Calculated properties

With PBEsol, we obtain for a (100)-oriented ordered GaAs0.4Sb0.6 surface (I-4m2) (film 4.2 angstroms in thickness) an electron affinity of 4.0 eV.

Calculations on a (11-20)-oriented Cd1 In4 S1 Sb4 surface (R3m) (film 6.8 angstroms in thickness) with HSE06 yield an electron affinity of 4.1 eV.

Calculations on a (010)-oriented ordered GaP0.5Sb0.5 surface (Cm) (film 10.2 angstroms in thickness) with r2SCAN yield an electron affinity of 4.1 eV.

With LDA, we obtain for a (10-10) slab of Cd2 Mg1 S3 (approx. thickness: 10 Å, orientation: {211} (parent cubic basis), substitution: Hg for outermost Cd) an electron affinity of 5.2 eV.

With r²SCAN+D3(BJ)-ATM+SOC, we obtain for a (001)-oriented Ga1 H2 K1 surface (Cmcm) (film 18.0 angstroms in thickness) an electron affinity of 2.7 eV.

Calculations on the (110) surface of CsKAgSb (Ama2) (10.2 Å film) with HSE06 yield an electron affinity of 1.3 eV.

Calculations on a (010)-oriented Ag1 Cd1 In1 Se3 surface (Cm) (film 6.4 angstroms in thickness) with PBEsol+D3(BJ) yield an electron affinity of 4.3 eV.

Calculations on a 2D sheet of S5 Se1 Sn2 Zr1 (Cm) (2L) with r²SCAN+D3(BJ) yield an electron affinity of 5.6 eV.

With rSCAN, we obtain for a (11-20)-oriented La1 Se1 Te1 Tl1 surface (R3m) (film 11.2 angstroms in thickness) an electron affinity of 3.0 eV.

Calculations on a 2D sheet of Se6 Sn2 Zr1 (R-3) (3L) with BEEF-vdW yield an electron affinity of 6.0 eV.

With r2SCAN, we obtain for a (100)-oriented Pt1 S1 Si1 surface (Pca2_1) (film 5.8 angstroms in thickness) an electron affinity of 4.3 eV.

With r²SCAN+rVV10, we obtain for a (110)-oriented Li1 Rh1 Sn1 Zr1 surface (F-43m) (film 4.5 angstroms in thickness) an electron affinity of 2.9 eV.

Calculations on a 2D sheet of Ga4 In2 S3 Te3 (Cm) (2L) with r²SCAN+D3(BJ) (remark: doubtful) yield an electron affinity of 4.5 eV.

With r²SCAN+SOC, we obtain for a (11-20)-oriented F6 Ru1 Tl1 surface (R-3m) (film 3.9 angstroms in thickness) an electron affinity of 6.1 eV.

With rVV10, we obtain for a 2D sheet of Cd1 H3 I3 S1 (P1) (2L) (remark: doubtful) an electron affinity of 3.4 eV.

Calculations on a (110)-oriented double perovskite NaBa2O6I surface (film 8.8 angstroms in thickness) with PBEsol yield an electron affinity of 3.6 eV.

Calculations on a (10-10)-oriented Cd1 S3 Zn2 surface (P31m) (film 5.8 angstroms in thickness) with PBEsol yield an electron affinity of 3.7 eV.

With HSE06, we obtain for a 2D sheet of ordered GaSe0.5S0.5 an electron affinity of 3.6 eV.

Calculations on a sheet of Hf2Pt3S7Se3 with HSE06 (remark: doubtful) yield an electron affinity of 4.5 eV.

Calculations on a neutral lead monovacancy in a sheet of F4 In2 Pb1 (28-atom supercell) with HSE06 (remark: doubtful) yield an electron affinity of 5.0 eV.

Calculations on a (101)-oriented At6 Rb2 Te1 surface (I4/m) (film 6.7 angstroms in thickness) with HSE06 yield an electron affinity of 4.0 eV.

Calculations on a (101)-oriented Ca3 N6 W2 surface (I4/mmm) (film 3.8 angstroms in thickness) with HSE06 yield an electron affinity of 2.0 eV.

With TASK, we obtain for a (100)-oriented O3 Ti1 Tl2 surface (Pnma) (film 18.9 angstroms in thickness) an electron affinity of 1.2 eV.

With BEEF-vdW, we obtain for a (100)-oriented Be2 P2 Ra1 surface (I4/mmm) (film 7.5 angstroms in thickness) an electron affinity of 4.0 eV.